Simulation summary

## bare α-Al2O3(0001), reaction SiH2(NEt2)2 → SiH2(NEt2)* + NEt2* (dissociative adsorption), periodic cell with a 1.37 nm² cross section
r2SCAN+rVV10 results
remark: not checked against measurements
reactant adsorption energy (negative if bound): -3.38 eV
reaction energy relative to the separated reactants: -1.87 eV
reaction energy from separated reactants to product at the most stable site found: -2.09 eV

## OH-passivated Si(111) with one OH per outermost Si atom, etch step (*Si)3Si(OH) + HBr(g) → (*Si)3SiBr + H2O(g) (HBr replacing OH), periodic slab with a lateral area of 1.15 nm²
rev-vdW-DF2//r2SCAN+rVV10 results
remark: not checked against measurements; a proton is already shared or passed in the adsorbed state
reactant adsorption energy (negative if bound): -0.65 eV

## (110) surface of germanium with every outermost atom terminated by a single hydrogen atom, etch step (*Ge)(*GeH)2Ge(OCH3) + H2O(g) → (*Ge)(*GeH)Ge(OCH3)(OH) + *GeH2 (H2O breaking the Ge-Ge chain bond), periodic slab with a lateral area of 1.36 nm²
r2SCAN+rVV10 results
remark: not checked against measurements
reactant adsorption energy (negative if bound): -0.29 eV
reaction energy from separated reactants to product: 0.90 eV

## fluorinated bixbyite In2O3(111), with 10.1 F per nm², etch step *InF4 + HCl(g) → *InF4-Cl + H (on 1 F) (HCl splitting its H-Cl bond), 1.78 nm² cell
RPBE//r2SCAN+rVV10 results
remark: not checked against measurements; the surface has many forms, and lower ones may exist
reactant adsorption energy (negative if bound): -0.01 eV

## amorphous SiO2 with 4.1 OH per nm², etch step (*O)2SiF2 + H(g) → (*O)SiF2• + *OH (H• breaking the Si-O back bond, from the O side; once the site has reacted with 1 HF), at a site with one Si that starts bonded to F at 1.57, F at 1.58, O at 1.60 and O at 1.61 Å, whose 1.61 Å bond breaks, 1.45 nm² cell
HSE06-D3(BJ)//r2SCAN+rVV10 with a CCSD(T) cluster correction results
remark: not checked against measurements; one patch of a glass that a learned potential made; one site of one small amorphous model; the surface is metastable, as it has a lower form
reactant adsorption energy (negative if bound): -0.02 eV

## β-phase Si3N4(0001) with 6.0 Si-H and 6.0 NH per square nanometre, etch step (*N)2(*NH)SiH + H2O(g) → (*N)(*NH)SiH(OH) + *NH (H2O breaking the Si-N back bond (to *N)), periodic slab with a lateral area of 1.50 nm²
RPBE//r2SCAN+rVV10 results
remark: not checked against measurements
reactant adsorption energy (negative if bound): 0.04 eV
reaction energy from separated reactants to product: 1.27 eV
ΔE_rxn (separated reactants → product, best site found): 0.27 eV

## (2×1)-reconstructed Si0.5Ge0.5(100) surface with each dimer atom terminated by one hydrogen atom, etch step (*Ge)(*Si)(*SiH)Ge(OH) + H2O(g) → (*Ge)(*SiH)Ge(OH)2 + *SiH (H2O breaking the Ge-Si back bond), initial d(Ge–O) = 1.81 Å, d(Ge–Si) = 2.40 and 2.48 Å, d(Ge–Ge) = 2.45 Å at the reacting Ge, cleaved bond 2.40 Å, cell area 1.22 nm²
HSE06-D3(BJ)//r2SCAN+rVV10 results
remark: not checked against measurements; one random arrangement of the alloy
reactant adsorption energy (negative if bound): -0.45 eV
reaction energy from separated reactants to product: 0.43 eV

## AlN(10-10), with one NH2 on each top Al and one H on each top N, reaction N-AlMeCl* + NH2 → N-AlMe(NH2)* + Cl (ligand's substitution by a radical; following N-H* + AlMe2Cl → N-AlMeCl* + CH4; the grafted Al is bonded to one N and one NH2 of the surface), 0.93 nm² cell
HSE06-D3(BJ)//r2SCAN+rVV10 results
remark: not checked against measurements; no other adsorption site was searched
reactant adsorption energy (negative if bound): -0.21 eV

## amorphous Si2N2O with 1.7 NH2, 3.4 OH and 3.4 NH per nm², etch step (*NH)(*O)SiF2 + H2O(g) → (*O)SiF2(OH) + *NH2 (H2O breaking the Si-N back bond; once the site has reacted with 1 HF), at the Si that starts bonded to F at 1.58, F at 1.60, O at 1.62 and N at 1.68 Å, whose 1.68 Å bond breaks, 1.18 nm² cell
rev-vdW-DF2//r2SCAN+rVV10 results
remark: not checked against measurements; one patch of a glass that a learned potential made; one site of one small amorphous model; the surface is metastable, as it has a lower form
reactant adsorption energy (negative if bound): -0.65 eV

## fluorine-terminated m-HfO2(-111) with a F surface density of 18.3 nm⁻², ligand transfer F* + SiBr4 → Br* + SiFBr3, which hands Br to a top Hf atom (originally bonded to 5 F and 3 O), lateral cell area of 1.31 nm²
HSE06-D3(BJ)//r2SCAN+rVV10 results
remark: not checked against measurements; the starting site has a lower form; the surface is metastable, as it has a lower form
adsorption energy before reaction (negative if bound): -0.70 eV
reaction energy to the adsorbed products, referenced to the separated reactants, excluding desorption: -0.08 eV
reaction energy ΔE = E(separated products) − E(separated reactants), lowest-energy surface structure found: -0.13 eV

## otherwise H-covered 4H-SiC(11-20), reaction H(g) + SiH2Cl* → SiH2* + HCl(g) (abstraction by a radical) at a surface Si atom, a neighbouring C bears H, 1.07 nm² cell
rev-vdW-DF2//r2SCAN+rVV10 results
remark: not checked against measurements; the reference surface relaxed to a lower form
adsorption energy before reaction (negative if bound): -0.03 eV
E_rxn (separated products vs. separated reactants): -0.10 eV

## hydroxylated anatase-phase TiO2 (001), terminal OH site density 4.7 per nm², reaction O-H* + TiCp(OMe)3 → O-Ti(C5H5)(OMe)2* + MeOH (first ligand exchange), 1.28 nm² slab cell
HSE06-D3(BJ)//r2SCAN+rVV10 results
remark: not checked against measurements
adsorption energy before reaction (negative if bound): -1.32 eV
E_rxn (separated products vs. separated reactants): -0.75 eV
reaction energy for the lowest-energy site found, between separated reactants and separated products: -1.06 eV
reaction energy to the adsorbed product state, referenced to the separated reactants, before desorption: -1.06 eV
desorption energy of the gas-phase product: 0.30 eV

## bare RuO2 film surface, (110) orientation, reaction N2H4 → NHNH2* + H* (dissociative adsorption), 1.18 nm² slab cell
rev-vdW-DF2//r2SCAN+rVV10 results
remark: not checked against measurements; its electronic state is in doubt; r2SCAN+rVV10's magnetism here may be an artefact
adsorption energy before reaction (negative if bound): -2.45 eV
reaction energy relative to the separated reactants: -2.29 eV

## otherwise clean InP(111)A-2×2, reaction H2(g) + CH3* → H* + CH4(g) (exchange with a surface group; the molecule's H atom bonds to the surface group's C atom, and the rest of the molecule stays on the surface) at a surface In atom, a neighbouring P bears H, 1.80 nm² cell
RPBE//r2SCAN+rVV10 results
remark: not checked against measurements
adsorption energy before reaction (negative if bound): 0.04 eV
E_rxn (separated products vs. separated reactants): -0.51 eV
reaction energy to the adsorbed product state, referenced to the separated reactants, before desorption: -0.43 eV
desorption energy of the gas-phase product: -0.08 eV

## bare TiN(100), reaction SiH3(NiPr2) → SiH3* + NiPr2* (dissociative adsorption), 1.16 nm² cell
r2SCAN+rVV10 results
remark: not checked against measurements; its electronic state is in doubt
adsorption energy before reaction (negative if bound): -1.69 eV
reaction energy relative to the separated reactants: -0.35 eV

## unpassivated clean InSb(110) surface, reaction H2S(g) → SH* + H* (dissociative adsorption; SH goes to the In atom and H to the Sb atom) at two bonded surface atoms (bare In and bare Sb), 1.80 nm² slab cell
RPBE//r2SCAN+rVV10 results
remark: not checked against measurements
adsorption energy before reaction (negative if bound): -0.20 eV
reaction energy relative to the separated reactants: 0.18 eV
reaction energy ΔE, separated reactants → product, at the most favorable site found: -0.09 eV

## InN(000-1):H, reaction GeH4(g) + H* → GeH3* + H2(g) (exchange with a surface group; the molecule's H atom bonds to the surface group's H atom, and the rest of the molecule stays on the surface) at a surface N atom, 75% H coverage of the top-layer atoms, lateral cell area 1.30 nm²
rev-vdW-DF2//r2SCAN+rVV10 results
remark: not checked against measurements
adsorption energy before reaction (negative if bound): -0.26 eV
E_rxn (separated products vs. separated reactants): 0.16 eV
reaction energy to the adsorbed product state, referenced to the separated reactants, before desorption: 0.06 eV
desorption energy of the gas-phase product: 0.10 eV

## LaF3(0001), ligand transfer F* + CF3COOH → CF3COO* + HF, which hands CF3COO to a top La atom (originally bonded to 9 F), 1.33 nm² cell
ωB97M-V//r2SCAN+rVV10 results
remark: not checked against measurements
adsorption energy before reaction (negative if bound): -1.09 eV
reaction energy at infinite separation of both reactants and products: -0.32 eV
reaction energy to the adsorbed products, referenced to the separated reactants, excluding desorption: -0.98 eV
desorption energy of the volatile product: 0.66 eV

## unpassivated clean GaN(10-10) surface, reaction SiH2Cl2(g) → SiH2Cl* + Cl* (dissociative adsorption; SiH2Cl goes to the Ga atom and Cl to the N atom) at two top atoms that face each other across a trough (bare Ga and bare N), 1.32 nm² slab cell
RPBE//r2SCAN+rVV10 results
remark: not checked against measurements
adsorption energy before reaction (negative if bound): 0.20 eV
reaction energy relative to the separated reactants: 2.05 eV

## bare SnO2 rutile (110), etch step CCl4(g) → CCl3 (near the surface, with no covalent bond to it) + Cl (on 1 Sn), where the CCl3 is held as a cation (CCl4 breaking its C-Cl bond), periodic slab with a lateral area of 1.29 nm²
rev-vdW-DF2//r2SCAN+rVV10 results
remark: not checked against measurements; sensitive to the slab's thickness
reactant adsorption energy (negative if bound): -0.78 eV

## bare bixbyite-type Sc2O3(111), ligand transfer O* + CCl4 → O-CCl3* + Cl*, which hands Cl to a top Sc atom (originally bonded to 5 O), lateral cell area of 1.67 nm²
RPBE//r2SCAN+rVV10 results
remark: not checked against measurements
adsorption energy before reaction (negative if bound): 0.23 eV

## hydroxylated m-ZrO2(-111), OH_br density = 4.5 nm⁻² (br = bridging), reaction O-H* + ZrBr4 → O-ZrBr3* + HBr (first ligand exchange), 1.33 nm² slab cell
ωB97M-V//r2SCAN+rVV10 results
remark: not checked against measurements
adsorption energy before reaction (negative if bound): -3.43 eV
E_rxn (separated products vs. separated reactants): -2.23 eV
reaction energy to the adsorbed product state, referenced to the separated reactants, before desorption: -2.92 eV
desorption energy of the gas-phase product: 0.69 eV